{"formula": "the reaction Rh(CH2CHCHCH2)* + O* → Rh* + CH2CHCH(CH2)O* on Rh(100)", "xc": "harmonic transition-state theory on rev-vdW-DF2", "remark": "this method missed its lab check on barriers; an earlier saddle may be higher", "common logarithm of the rate constant of the forward reaction in s⁻¹ per site, at 200 °C and unit coverages": -6.8, "common logarithm of the rate constant of the forward reaction in s⁻¹ per site, at 300 °C and unit coverages": -3.5, "common logarithm of the rate constant of the forward reaction in s⁻¹ per site, at 400 °C and unit coverages": -1.1, "log10 of the backward rate constant in site⁻¹ s⁻¹ at 300 °C and unit coverages": 4.0}
{"formula": "the reaction cyclo[CCH2CHCHCHCHCH2CH]* → cyclo[CCCH2CHCHCHCHCH2]* + H* on Al/Cu-terminated θ-CuAl2(101)", "xc": "harmonic transition-state theory on r2SCAN+rVV10//rev-vdW-DF2", "remark": "the same calculation in rev-vdW-DF2 missed its lab check on barriers; the surface itself rearranges", "log10(kf/s⁻¹) at 200 °C": 0.8, "log10(kf/s⁻¹) at 300 °C": 3.3, "log10(kf/s⁻¹) at 400 °C": 5.1}
{"formula": "MoOCl4* → MoCl4* + O* on Mo(321) precovered with 5.4 Al/nm²", "case": "A = 1.11 nm²", "xc": "harmonic transition-state theory on rev-vdW-DF2", "remark": "this method missed its lab check on clean surfaces' barriers; an adsorbed state may be short-lived; it may split as it lands; may be too fast, as any rise to the separated fragments isn't counted", "log10(kf/s⁻¹) at 200 °C": 7.8, "log10(kf/s⁻¹) at 300 °C": 8.6, "log10(kf/s⁻¹) at 400 °C": 9.2}
{"formula": "the reaction Mo(HBr)NBr2* → MoNBr2* + HBr* on Mo/N-terminated β-Mo2N(001)", "xc": "harmonic transition-state theory on rev-vdW-DF2", "remark": "this method missed its lab check on barriers; a bond is so stretched that an adsorbate may be little more than its pieces; the saddle has no imaginary mode on a rigid slab", "log10(kf/s⁻¹) at 200 °C": 12.2, "log10(kf/s⁻¹) at 300 °C": 12.2, "log10(kf/s⁻¹) at 400 °C": 12.2}